Calculated properties

corundum (Al2O3), complex formed by an Al vacancy and Ca on the Al site, charge -3, spin 1/2, about C1 symmetry, nucleus: O with 2 Al at 1.79 to 1.83 Å and 1 Ca at 2.07 Å, with the most spin by DFT-HSE06 → ¹⁷O A-tensor eigenvalue of smallest magnitude 26.2 MHz, oxygen-17 hyperfine interaction tensor eigenvalue with the middle absolute value 27.1 MHz, ¹⁷O HFC principal value Aii (greatest in magnitude) -293 MHz, core spin-polarisation contribution to A_iso(¹⁷O) 88.1 MHz
monoclinic HfO2, complex formed by Sn on the Hf site and In on the Hf site, charge 0, spin 1/2, about C1 symmetry, nucleus: O with 3 Hf at 2.03 to 2.16 Å, 2.77 Å from the atom with the most spin by DFT-HSE06 (remark: a lower, rearranged state exists) → ¹⁷O A-tensor eigenvalue of smallest magnitude 0.49 MHz, oxygen-17 hyperfine interaction tensor eigenvalue with the middle absolute value 0.89 MHz, ¹⁷O HFC principal value Aii (greatest in magnitude) -26.1 MHz, core spin-polarisation contribution to A_iso(¹⁷O) 7.49 MHz